crystal; case; method; remark; lower bound of log10 of the TiN(100)-to-SiO2 uptake-rate ratio at 250 °C; lower bound of log10 of the TiN(100)-to-SiO2 uptake-rate ratio at 350 °C; upper limit of log10 of the uptake rate on TiN(100) over that on SiO2 at 250 °C; upper limit of log10 of the uptake rate on TiN(100) over that on SiO2 at 350 °C
uncovered TiN(100) compared with amorphous SiO2 having an OH density of 4.1 nm⁻²; "initial uptake of (1-ethyl-1,4-cyclohexadiene)(ethylbenzene)ruthenium after the inhibitor butanal (100 Pa; a layer with a one-molecule gap in each cell wherever it stays), precursor pressure at the surface 10 Pa"; transition-state theory on optB88-vdW//r²SCAN+rVV10 (no better than guessing on published processes); "r2SCAN+rVV10 missed its lab check on sticking probabilities; first steps on ideal surfaces, not a film's selectivity; one patch of a glass that a learned potential made; the limits are for a further step that takes 1 s or no time; the reference surface relaxed to a lower form; the slab has a lower form; this approach missed its lab check on selectivity; uptake on SiO2 is rough; uptake on TiN(100) is rough"; -24.0; -20.9; -19.4; -15.1